Relaxed structures from a DFT study of an O vacancy near the interface of amorphous Al2O3 on ZnO(11-20)

They can include metastable forms and reference structures, such as a clean host or a free molecule. Learned potentials proposed many of the starting structures, and made any amorphous part.

A reaction's end (Al50H2O138Zn64), relaxed in HSE06:
254
Lattice="11.2082 0 0 0 10.4233 0 0 0 24.4161" pbc="T T T"
Zn 7.538 2.709 0.249
O 3.95 7.173 0.503
O 9.67 1.75 0.578
Zn 3.842 5.167 0.605
O 7.556 10.05 0.589
Zn 9.553 10.214 0.585
O 1.869 4.642 0.74
O 7.562 4.612 0.709
O 3.784 2.092 0.829
Zn 1.861 2.632 0.776
O 9.478 7.298 0.821
Zn 2.001 7.93 0.768
Zn 7.634 7.934 0.801
O 2.008 9.825 0.829
Zn 3.754 0.082 0.92
Zn 9.319 5.26 0.91
O 6.723 2.089 2.2
Zn 6.734 0.135 2.31
Zn 10.352 2.536 2.252
O 4.734 4.66 2.282
Zn 6.646 5.215 2.254
O 6.692 7.219 2.348
Zn 4.835 7.823 2.254
O 4.875 9.813 2.341
O 10.386 9.791 2.344
O 1.047 1.989 2.386
Zn 4.881 2.689 2.385
O 10.411 4.539 2.356
O 1.13 7.196 2.428
Zn 10.483 7.833 2.417
Zn 1.04 10.42 2.367
Zn 1.041 5.241 2.462
O 3.916 1.986 3.95
O 9.486 1.98 3.929
Zn 7.62 2.631 3.859
O 7.593 4.608 3.915
O 3.922 7.219 3.907
O 7.617 9.813 3.926
Zn 9.489 0 3.972
Zn 2.035 2.586 3.984
O 2.03 4.571 4.001
Zn 3.883 5.239 3.954
Zn 9.468 5.183 3.986
O 9.501 7.169 3.992
Zn 7.633 7.826 3.961
Zn 2.055 7.852 4.022
O 2.037 9.824 4
Zn 3.917 10.421 3.975
O 6.719 1.959 5.512
Zn 10.446 2.582 5.543
Zn 6.702 5.218 5.539
O 1.109 1.966 5.609
Zn 4.855 2.598 5.572
O 4.828 4.587 5.566
O 10.442 4.564 5.581
Zn 1.098 5.193 5.624
O 1.119 7.177 5.628
O 6.718 7.198 5.592
Zn 4.848 7.808 5.554
Zn 10.451 7.794 5.596
O 4.849 9.782 5.581
O 10.441 9.778 5.591
Zn 1.109 10.41 5.626
Zn 6.721 10.4 5.594
Zn 7.684 2.541 7.118
O 7.673 4.519 7.108
O 3.925 1.945 7.181
O 9.55 1.925 7.178
Zn 2.055 2.566 7.23
O 2.036 4.551 7.23
Zn 3.894 5.187 7.194
Zn 9.527 5.175 7.219
O 3.92 7.171 7.188
O 9.531 7.158 7.219
Zn 7.662 7.798 7.22
O 2.058 9.775 7.238
O 7.647 9.783 7.242
Zn 3.951 10.384 7.228
Zn 9.531 10.368 7.241
Zn 2.047 7.796 7.252
Zn 6.67 5.032 8.679
O 6.765 2.025 8.791
Zn 4.863 2.538 8.798
Zn 10.49 2.515 8.798
O 4.797 4.526 8.825
O 10.471 4.501 8.816
O 6.736 7.01 8.769
Zn 4.893 7.782 8.778
Zn 10.468 7.775 8.833
O 4.974 9.777 8.805
O 1.16 1.939 8.876
Zn 1.127 5.146 8.873
O 1.134 7.135 8.884
O 10.427 9.752 8.9
Zn 1.098 10.379 8.864
Zn 6.906 0.024 8.981
O 3.977 1.921 10.419
O 9.581 1.922 10.441
Zn 7.727 2.599 10.4
O 7.646 4.651 10.372
O 9.577 7.017 10.414
H 6.623 8.791 10.406
O 2.085 9.715 10.407
Zn 3.955 10.351 10.407
Zn 2.114 2.542 10.508
O 2.038 4.545 10.511
Zn 9.627 4.991 10.507
Zn 3.909 5.168 10.462
Zn 7.664 6.995 10.489
O 3.997 7.152 10.451
Zn 2.112 7.752 10.473
H 6.071 8.28 10.528
Zn 9.305 10.307 10.48
Zn 6.975 10.295 11.789
O 6.779 1.912 12.045
Zn 10.637 2.334 12.034
O 5.024 9.785 11.985
Zn 4.854 2.484 12.097
O 10.541 4.319 12.107
O 4.824 4.507 12.133
Zn 6.711 4.98 12.149
Zn 10.443 7.652 12.064
Zn 1.17 10.226 12.122
O 1.31 1.774 12.164
Zn 1.157 5.1 12.244
O 1.205 7.172 12.234
Zn 4.875 7.773 12.158
O 10.463 9.627 12.158
O 6.705 6.963 12.323
O 8.009 9.267 13.134
O 8.029 4.105 13.157
O 9.222 6.498 13.174
O 2.688 9.414 13.179
O 9.281 1.516 13.427
O 3.728 1.607 13.414
O 2.425 4.16 13.442
O 3.723 6.786 13.423
Al 7.749 2.432 13.458
Al 4.173 10.33 13.531
Al 7.866 7.56 13.583
Al 2.273 7.781 13.575
Al 9.668 4.818 13.655
Al 3.948 5.031 13.664
Al 2.166 2.362 13.794
Al 9.549 9.95 13.862
O 0.2 5.545 14.347
O 0.557 2.848 14.385
O 11.055 0.248 14.597
O 5.429 9.948 14.614
O 6.769 1.978 14.835
O 9.899 8.329 14.785
Al 10.371 1.935 14.853
O 4.911 4.202 14.872
O 9.514 3.698 15.084
Al 11.122 7.077 15.127
O 1.33 8.138 15.069
Al 1.279 4.339 15.283
O 7.522 7.32 15.331
Al 6.753 0.247 15.406
O 8.52 10.353 15.512
O 2.362 0.408 15.704
O 2.765 5.548 15.681
Al 0.95 9.866 15.701
O 2.501 2.993 15.805
Al 6.141 3.205 15.966
Al 3.776 4.141 16.28
O 6.855 4.845 16.259
O 4.985 7.679 16.344
Al 8.968 7.831 16.26
Al 6.324 6.52 16.428
O 10.107 1.813 16.61
O 10.295 6.684 16.626
Al 9.97 3.574 16.783
Al 3.141 1.505 16.856
O 4.641 2.672 16.946
O 0.349 4.385 16.855
Al 3.451 6.732 16.981
O 6.343 0.074 17.106
Al 9.421 0.182 17.082
O 11.061 9.729 17.197
O 7.264 2.746 17.364
O 4.525 5.351 17.49
Al 5.02 9.123 17.607
O 1.728 6.803 17.709
O 8.689 8.79 17.686
O 3.91 0.052 17.815
Al 7.415 4.567 17.92
Al 0.175 5.912 17.964
O 7.196 6.565 18.009
O 9.185 4.43 18.141
Al 7.026 1.265 18.244
O 3.854 7.903 18.394
O 2.151 1.605 18.45
O 8.674 0.735 18.628
O 2.771 4.152 18.901
Al 7.571 8.074 18.87
Al 11.087 9.039 18.852
Al 4.497 4.479 19.049
Al 1.321 3.053 19.127
O 10.686 7.314 19.117
Al 2.337 7.653 19.128
O 6.123 9.08 19.143
Al 2.829 0.13 19.175
O 6.254 4.164 19.241
O 1.617 9.248 19.285
O 10.864 2.393 19.366
O 0.376 4.754 19.387
Al 9.965 3.955 19.732
O 6.289 1.47 19.928
Al 9.685 1.268 20.083
O 10.386 9.955 20.194
O 8.644 2.782 20.305
Al 5.723 10.246 20.434
Al 6.972 3.131 20.518
O 2.176 6.65 20.479
O 8.15 7.727 20.491
Al 9.8 6.963 20.633
O 3.918 10.303 20.634
Al 2.329 4.816 20.679
O 4.191 4.735 20.791
O 1.75 3.059 20.897
O 9.473 5.237 20.894
O 6.881 4.373 21.806
O 11.031 7.633 21.76
O 6.639 9.647 21.825
O 1.389 0.16 22.021
O 10.144 1.183 21.966
Al 10.881 9.941 21.951
Al 5.292 5.077 22.103
O 5.463 6.835 22.143
Al 1.607 7.112 22.129
Al 7.102 7.782 22.102
Al 1.652 1.961 22.207
Al 3.149 10.114 22.317
O 1.84 5.297 22.368
Al 8.655 4.946 22.488
O 2.944 8.279 22.518
O 3.312 1.571 22.704
O 8.478 6.788 22.774
O 8.805 3.316 23.106
Al 10.129 2.272 23.367
Al 4.584 7.925 23.393
O 10.167 9.232 23.428
O 0.686 2.727 23.509
O 4.636 4.164 23.496
Al 10.226 7.374 23.535
O 6.131 1.57 23.626
O 10.319 5.338 23.583
O 4.521 9.811 23.562
Al 6.365 10.159 23.594
Al 4.561 2.389 23.659
Al 0.858 5.141 23.776
O 6.394 8.251 23.79
O 0.882 7.02 23.903

A reaction's end (Al50H2O138Zn64), relaxed in HSE06:
254
Lattice="11.2082 0 0 0 10.4233 0 0 0 24.4161" pbc="T T T"
Zn 7.528 2.715 0.247
O 3.949 7.175 0.505
O 9.683 1.752 0.58
Zn 3.84 5.17 0.605
O 7.56 10.054 0.578
Zn 9.556 10.218 0.58
O 1.869 4.64 0.743
O 7.559 4.617 0.709
O 3.785 2.094 0.831
Zn 1.865 2.635 0.779
O 9.479 7.297 0.822
Zn 1.997 7.928 0.764
Zn 7.635 7.934 0.795
O 2.007 9.826 0.818
Zn 3.753 0.083 0.918
Zn 9.317 5.261 0.914
O 6.726 2.094 2.197
Zn 6.736 0.139 2.294
Zn 10.356 2.539 2.254
O 4.733 4.664 2.282
Zn 6.645 5.218 2.256
O 6.692 7.221 2.342
Zn 4.835 7.825 2.255
O 4.878 9.816 2.335
O 10.39 9.792 2.338
O 1.05 1.989 2.386
Zn 4.883 2.694 2.385
O 10.411 4.542 2.36
O 1.131 7.2 2.429
Zn 10.484 7.834 2.416
Zn 1.043 10.42 2.358
Zn 1.041 5.245 2.461
O 3.918 1.988 3.949
O 9.489 1.983 3.932
Zn 7.624 2.636 3.856
O 7.594 4.612 3.918
O 3.922 7.225 3.91
O 7.625 9.813 3.902
Zn 3.92 0 3.966
Zn 9.495 0.003 3.963
Zn 2.038 2.591 3.983
O 2.029 4.575 4.002
Zn 3.882 5.245 3.955
Zn 9.47 5.187 3.991
O 9.503 7.173 3.994
Zn 7.634 7.824 3.954
Zn 2.056 7.854 4.024
O 2.04 9.827 3.991
O 6.727 1.966 5.513
Zn 6.698 5.213 5.547
O 1.111 1.972 5.607
Zn 4.86 2.604 5.57
Zn 10.445 2.583 5.55
O 4.824 4.59 5.564
O 10.443 4.565 5.587
Zn 1.099 5.199 5.627
O 1.121 7.182 5.63
O 6.713 7.193 5.577
Zn 4.844 7.808 5.565
Zn 10.454 7.803 5.598
O 4.86 9.787 5.57
O 10.443 9.787 5.584
Zn 1.109 10.415 5.612
Zn 6.73 10.407 5.555
Zn 7.682 2.567 7.126
O 7.664 4.538 7.126
O 9.551 1.94 7.198
O 3.931 1.95 7.177
Zn 2.066 2.584 7.221
O 2.041 4.566 7.236
Zn 3.907 5.204 7.202
Zn 9.523 5.18 7.221
O 3.925 7.185 7.205
O 9.532 7.161 7.215
Zn 7.658 7.769 7.203
O 2.066 9.771 7.214
O 7.666 9.758 7.187
Zn 3.94 10.392 7.197
Zn 9.541 10.381 7.238
Zn 2.048 7.789 7.262
Zn 6.711 5.088 8.745
O 6.753 1.977 8.771
Zn 4.874 2.563 8.791
Zn 10.508 2.573 8.8
O 4.823 4.538 8.816
O 10.455 4.551 8.843
O 6.736 7.053 8.783
Zn 4.906 7.783 8.827
Zn 10.445 7.755 8.848
O 4.931 9.774 8.796
Zn 1.135 10.391 8.832
Zn 6.792 10.421 8.811
O 1.169 1.951 8.863
Zn 1.123 5.153 8.881
O 1.114 7.139 8.892
O 10.481 9.738 8.859
H 7.996 10.411 10.11
O 3.985 1.921 10.406
Zn 7.753 2.495 10.386
O 7.644 4.487 10.352
O 3.963 7.127 10.438
O 9.457 7.099 10.434
O 2.051 9.715 10.414
Zn 3.911 10.358 10.392
O 9.661 1.947 10.463
Zn 2.123 2.549 10.497
O 2.042 4.543 10.508
Zn 3.919 5.143 10.452
Zn 9.52 5.069 10.508
Zn 7.563 7.543 10.519
Zn 2.092 7.75 10.482
Zn 9.643 10.377 10.528
H 6.623 8.846 10.703
O 6.798 1.736 12.026
O 4.833 9.751 12.007
Zn 6.758 10.102 12.039
Zn 4.882 2.435 12.088
Zn 10.671 2.41 12.065
O 10.529 4.376 12.087
O 4.861 4.458 12.1
Zn 6.769 4.996 12.067
Zn 10.408 7.619 12.088
Zn 4.881 7.742 12.093
O 1.326 1.788 12.158
Zn 1.157 5.109 12.237
O 1.175 7.17 12.239
O 10.494 9.614 12.175
Zn 1.192 10.24 12.155
O 6.645 6.916 12.428
O 8.034 4.042 13.113
O 8.063 9.207 13.139
O 9.204 6.476 13.221
O 2.606 9.411 13.264
O 9.302 1.49 13.428
O 3.725 1.607 13.428
Al 7.749 2.372 13.416
O 2.441 4.173 13.424
O 3.702 6.763 13.397
Al 3.988 5.014 13.602
Al 7.832 7.512 13.624
Al 2.252 7.747 13.59
Al 4.095 10.317 13.59
Al 9.652 4.795 13.655
Al 2.175 2.396 13.779
Al 9.565 9.934 13.894
O 0.552 2.855 14.363
O 0.2 5.534 14.36
O 5.495 9.961 14.516
O 11.078 0.24 14.614
O 6.771 1.981 14.819
O 9.912 8.323 14.821
Al 10.379 1.928 14.856
O 4.907 4.214 14.862
O 9.512 3.69 15.09
O 1.334 8.098 15.107
Al 11.117 7.055 15.152
Al 1.273 4.342 15.298
Al 6.76 0.258 15.408
O 7.51 7.325 15.373
O 8.525 10.359 15.513
O 2.413 0.356 15.727
O 2.732 5.537 15.722
Al 0.975 9.84 15.708
O 2.498 2.976 15.781
Al 6.145 3.213 15.947
Al 3.77 4.142 16.262
O 6.855 4.848 16.259
O 4.964 7.694 16.347
Al 8.966 7.813 16.284
Al 6.293 6.515 16.451
O 10.118 1.807 16.612
O 10.284 6.658 16.646
Al 9.965 3.567 16.789
Al 3.15 1.5 16.861
O 4.639 2.676 16.929
O 0.349 4.366 16.875
Al 3.43 6.73 16.99
O 6.33 0.07 17.094
Al 9.432 0.177 17.085
O 11.071 9.725 17.206
O 7.26 2.74 17.351
O 4.538 5.361 17.477
Al 5.01 9.116 17.627
O 1.716 6.811 17.731
O 8.694 8.789 17.698
O 3.924 0.061 17.848
Al 7.411 4.56 17.918
Al 0.172 5.907 17.98
O 7.184 6.563 18.024
O 9.179 4.421 18.147
Al 7.02 1.262 18.237
O 2.147 1.608 18.443
O 3.852 7.894 18.41
O 8.671 0.737 18.623
O 2.769 4.16 18.888
Al 7.57 8.073 18.878
Al 11.085 9.036 18.86
Al 4.495 4.487 19.039
Al 1.317 3.058 19.117
O 10.681 7.313 19.129
Al 2.334 7.659 19.145
O 6.123 9.083 19.146
Al 2.822 0.14 19.189
O 6.249 4.155 19.235
O 1.615 9.254 19.3
O 10.861 2.393 19.368
O 0.374 4.754 19.402
Al 9.959 3.952 19.739
O 6.285 1.469 19.922
Al 9.681 1.268 20.082
O 10.38 9.956 20.2
O 8.639 2.777 20.308
Al 5.717 10.25 20.437
Al 6.966 3.128 20.517
O 2.174 6.649 20.489
O 8.146 7.727 20.499
Al 9.793 6.959 20.642
O 3.913 10.308 20.646
Al 2.326 4.815 20.675
O 4.189 4.738 20.783
O 1.758 3.054 20.886
O 9.464 5.232 20.898
O 6.873 4.373 21.802
O 11.027 7.62 21.768
O 6.636 9.65 21.824
O 1.385 0.168 22.026
O 10.145 1.19 21.969
Al 10.878 9.949 21.956
Al 5.285 5.078 22.099
O 5.458 6.837 22.143
Al 1.603 7.104 22.139
Al 7.098 7.782 22.105
Al 1.649 1.97 22.206
Al 3.141 10.116 22.326
O 1.838 5.287 22.368
Al 8.646 4.944 22.493
O 2.936 8.279 22.525
O 3.303 1.576 22.712
O 8.473 6.786 22.779
O 8.791 3.312 23.108
Al 10.126 2.28 23.368
Al 4.579 7.927 23.395
O 10.17 9.23 23.428
O 0.682 2.755 23.502
O 4.631 4.167 23.494
Al 10.228 7.369 23.537
O 6.126 1.572 23.624
O 10.312 5.33 23.583
O 4.518 9.813 23.561
Al 6.362 10.162 23.591
Al 4.558 2.392 23.66
Al 0.852 5.114 23.772
O 6.389 8.253 23.79
O 0.879 7.005 23.908
